aqueous cleavage of the Ge-Ge bond of Ge(GeH3)(OH)2-GeH3 (a cluster model of germanium) by two HF, microsolvated by 3 additional H2O, c(preassociated etchant) = 1 mol/L, associative path by ωB97M-V/SMD//B3LYP-D4 (remark: this method missed its lab check; in ωB97M-V/SMD it lies below a neighboring minimum, so is no barrier from that side) → first transition-state Gibbs energy referenced to infinitely separated reactants (germanium–fluorine bond formation and 2 hydrogen transfers, 25 °C) 47.8 kJ mol⁻¹
Si-Cl cleavage in Si(SiH$_{3}$)$_{3}$-Cl by F⁻ (halogen-etched Si cluster model, aqueous), 1 further explicit water, etchant at 1 mol/L, associative path by ωB97M-V/SMD//B3LYP-D4 (remark: this method missed its lab check; no saddle was found, so a constrained structure stands in for it; with so few waters the separated reactants lie too high, so the etchant seems too reactive) → Gibbs free energy of the first transition state (Si-F bond formation) relative to the separated reactants at 25 °C 26.3 kJ mol⁻¹, Gibbs free energy change ΔG on going from the separated reactants to the second TS (Si–Cl scission) at 25 °C -25.9 kJ mol⁻¹
HF$_{2}$⁻-mediated Ga–O bond scission in the Ga$_{2}$O$_{3}$ model cluster Ga(OH)$_{2}$(H$_{2}$O)-OGa(OH)$_{2}$(H$_{2}$O) in water, 3 added explicit waters, c(etchant) = 1 mol/L, via initial addition of the new group to the metal by r2SCAN-D4/SMD//B3LYP-D4 (remark: this method missed its lab check; in ωB97M-V/SMD it lies below a neighboring minimum, so is no barrier from that side; includes the metal's uptake of water; the metal may hold too few waters; forms with a further bridge, which can be much lower, were left out) → ΔG‡(TS1) vs. separated reactants (Ga–F formation + H transfer, 25 °C) -5.6 kJ mol⁻¹, free energy of the second transition state (Ga–F bond formation and hydrogen transfer) with respect to the isolated reactants at 25 °C -24.4 kJ mol⁻¹, Gibbs free energy of TS3 (Ga-O bond cleavage) relative to the separated reactants at 25 °C -25.4 kJ mol⁻¹
the aqueous cleavage of the Si-H bond of SiH-H on an edge of a ten-atom cage cut from silicon and capped with H, as on a (100) face (a cluster model of silicon) by HF2⁻, 3 further explicit waters, etchant at 1 mol/L, associative path by PBE0-D3(BJ)/SMD//B3LYP-D4 (remark: this method missed its lab check; a structure keeps a stray imaginary mode; the vibrations don't confirm a saddle) → Gibbs free energy of the first transition state (Si-F bond formation) relative to the separated reactants at 25 °C 112.6 kJ mol⁻¹
aqueous-phase oxidation of Si(GeH$_{3}$)F$_{2}$-GeH$_{3}$ (a cluster representing SiGe) at the Si-Ge bond by the HO$_{2}$⁻ ion, 3 additional explicit water molecules, 1 M etchant, stepwise oxidation by r2SCAN-D4/SMD//B3LYP-D4 (remark: this method missed its lab check; no saddle was found, so a constrained structure stands in for it; in ωB97M-V/SMD it lies below a neighboring minimum, so is no barrier from that side) → Gibbs free energy of the first transition state (Si-O bond formation) relative to the separated reactants at 25 °C 20.3 kJ mol⁻¹
acid hydrolysis reaction of Si(OH)$_{3}$-OAl(OH)$_{2}$(H$_{2}$O) with H$_{3}$O⁺ (aqueous Si–O cleavage, Al silicate cluster model), with 3 extra explicit water molecules and 1 M etchant, via an associative route by PBE0-D3(BJ)/SMD//B3LYP-D4 (remark: this method missed its lab check; in ωB97M-V/SMD it lies below a neighboring minimum, so is no barrier from that side; includes the metal's uptake of water; the metal may hold too few waters; forms with a further bridge, which can be much lower, were left out) → first transition-state Gibbs energy referenced to infinitely separated reactants (silicon–oxygen bond formation and 2 hydrogen transfers, 25 °C) 41.5 kJ mol⁻¹
aqueous cleavage of the Si-N bond of SiF3-N(SiH3)2 (a cluster model of silicon nitride) by HO2⁻ (keeping its O-O bond), with 3 extra explicit water molecules and 1 M etchant, via an associative route by ωB97M-V/C-PCM//B3LYP-D4 (remark: this method missed its lab check; no saddle was found, so a constrained structure stands in for it; in ωB97M-V/SMD it lies below a neighboring minimum, so is no barrier from that side) → Gibbs free energy of the first transition state (Si-O bond formation) relative to the separated reactants at 25 °C 25.3 kJ mol⁻¹
the aqueous cleavage of the Ti-N bond of Ti(OH)3-NHTi(OH)3 (a cluster model of the oxidised surface of a nitride of Ti) by HBr, 3 further explicit waters, etchant at 1 mol/L, its parts already together, a path on which the metal first binds the new group by ωB97M-V/C-PCM//B3LYP-D4 (remark: this method missed its lab check; the vibrations don't confirm a saddle; includes the metal's uptake of water; the metal may hold too few waters; forms with a further bridge, which can be much lower, were left out) → Gibbs free energy of the first transition state (Ti-Br bond formation) relative to the separated reactants at 25 °C -51.7 kJ mol⁻¹